Crystal	System	Functional	O effective coordination number	Mean bond length of oxygen atoms [Å]
HfO2 (polar orthorhombic, No. 29) doped with Y and Ta on 12.5% and 12.5% of the cation sites respectively	stress-free, Hf24Y4Ta4O64 SQS supercell, one configuration	r²SCAN+rVV10	3.3	2.126
wz-Al0.75Sc0.25N with O impurities on 6.25% of anion lattice sites, compensated by vacancies on 2.08% of cation lattice sites	(0001) film, equibiaxial strain +1%, one SQS realization, cell contents Al35Sc12N45O3	r²SCAN+rVV10	2.7	1.877